Computed values

Crystal; Space group; System; Theory; Remark; Result
HfZrV10; C2/m; +0.8% biaxial strain in the (001) plane; MACE-MPA-0 (machine-learned potential); -; lowest zone-center optical phonon frequency (negative if imaginary) 77.68 1/cm
Y2ZrN3; P-3m1; at 12 GPa; PBEsol; -; lowest zone-center optical phonon frequency (negative if imaginary) 151.0 1/cm
TlSbTeO6; P312; -; MACE-MPA-0 (machine-learned potential); -; lowest zone-center optical phonon frequency (negative if imaginary) 43.34 1/cm
ordered AgGa0.5Al0.5Se2; I-42m; -; MACE-MPA-0 (machine-learned potential); -; lowest zone-center optical phonon frequency (negative if imaginary) 43.23 1/cm
PbSnSSe; P2/m; -; r2SCAN; -; lowest zone-center optical phonon frequency (negative if imaginary) -86.17 1/cm
ZnWO4; P2/c; ε_[010] = +1%, uniaxial; r2SCAN; -; lowest zone-center optical phonon frequency (negative if imaginary) 85.54 1/cm
LaCoNiAs2; I-4m2; ε_[001] = -3%, uniaxial; r2SCAN; doubtful: it relaxed to a cell whose proportions differ from the given one's by over 8%; lowest zone-center optical phonon frequency (negative if imaginary) 103.5 1/cm
CuIn3Sb2S2; P-4m2; -; r2SCAN; doubtful; lowest zone-center optical phonon frequency (negative if imaginary) 31.75 1/cm
BaCoCu2O4; P4/mmm; -; PBEsol; -; lowest zone-center optical phonon frequency (negative if imaginary) 97.99 1/cm
Cs2N3I; P4/mbm; -; PBEsol; -; "lowest zone-center optical phonon frequency (negative if imaginary) 42.23 1/cm; mean clamped-ion dielectric constant 3.091; orientationally averaged refractive index in the long-wavelength limit 1.758; refractive index difference ne − no -0.122"
TlAuI2; C2/m; ε_[001] = +1%, uniaxial; PBEsol; -; "lowest zone-center optical phonon frequency (negative if imaginary) 28.15 1/cm; mean clamped-ion dielectric constant 6.440; orientationally averaged refractive index in the long-wavelength limit 2.538"
TaP; I4_1md; ε_[001] = -1.2%, uniaxial; PBEsol; -; lowest zone-center optical phonon frequency (negative if imaginary) 145.3 1/cm